| Crystal | Space group | Method | Result | measured |
|---|---|---|---|---|
| Li₅V₃O₆F₂ | Pmma, #51 | r²SCAN+U | calculated density 3.79 g cm⁻³; formation energy with respect to competing phases 45 meV atom⁻¹ | - |
| TiTaN₃ | C2/m, #12 | DFT (r2SCAN) | calculated density 7.18 g cm⁻³; E_coh 6.77 eV atom⁻¹ | - |
| HgInSbTe | Cmmm | r²SCAN+rVV10 | calculated density 6.37 g cm⁻³; formation energy with respect to competing phases 104 meV atom⁻¹; E_coh 2.29 eV atom⁻¹; density of states at the Fermi level 0.01 per eV per atom | - |
| In₂SbTe₂ | P-3m1, #164 | r²SCAN+rVV10 | calculated density 5.77 g cm⁻³; formation energy with respect to competing phases 3 meV atom⁻¹; E_coh 2.97 eV atom⁻¹; density of states at the Fermi level 0.02 per eV per atom | - |
| Co₄Ge | I4/m, #87 | DFT (r2SCAN) | calculated density 8.99 g cm⁻³; E_coh 4.52 eV atom⁻¹; density of states at the Fermi level 0.772 per eV per atom | - |
| Pb5SnO8 | P21212 | r²SCAN+rVV10 | calculated density 8.65 g cm⁻³; formation energy with respect to competing phases 2 meV atom⁻¹; E_coh 4.37 eV atom⁻¹ | - |
| lithium iron(II) arsenate | Pc, #7 | r²SCAN+U | calculated density 3.66 g cm⁻³ | - |
| CoB2O4 | Cc | r²SCAN+U | calculated density 4.09 g cm⁻³; formation energy with respect to competing phases 68 meV atom⁻¹ | - |
| Ba₃Mn₄Cd₂As₄ | I4/mmm, #139 | DFT (r2SCAN) | calculated density 5.68 g cm⁻³; formation energy with respect to competing phases 51 meV atom⁻¹; E_coh 3.32 eV atom⁻¹; density of states at the Fermi level 0.35 per eV per atom | - |
| Rh2P | Fm-3m | DFT (PBEsol) | calculated density 9.54 g cm⁻³; formation energy with respect to competing phases -186 meV atom⁻¹; density of states at the Fermi level 0.31 per eV per atom | density = 9.13 g/cm³ (cubic) |
| ordered CdTe₀.₂₅Se₀.₇₅ | Pmm2, #25 | r²SCAN+rVV10 | calculated density 5.66 g cm⁻³; formation energy with respect to competing phases 8 meV atom⁻¹; E_coh 2.66 eV atom⁻¹ | - |
| SrFe4O7 | P-31c | r²SCAN+U | calculated density 4.53 g cm⁻³; formation energy with respect to competing phases 11 meV atom⁻¹ | - |
| Nb₃Mn₃ZnGeSi | P-6, #174 | DFT (r2SCAN) | calculated density 7.39 g cm⁻³; formation energy with respect to competing phases 42 meV atom⁻¹; E_coh 4.71 eV atom⁻¹; density of states at the Fermi level 0.36 per eV per atom | - |
| CsTl₂Fe₃O₆ | P321, #150 | r²SCAN+rVV10 | calculated density 6.77 g cm⁻³; formation energy with respect to competing phases 21 meV atom⁻¹; E_coh 4.62 eV atom⁻¹ | - |
| Mn₂FeOsO₆ | R3, #146 | r²SCAN+U | calculated density 6.84 g cm⁻³ | - |
| La₂ScNiPt₂C₄ | Pmm2, #25 | DFT (r2SCAN) | calculated density 8.49 g cm⁻³; formation energy with respect to competing phases 90 meV atom⁻¹; E_coh 6.41 eV atom⁻¹; density of states at the Fermi level 0.42 per eV per atom | - |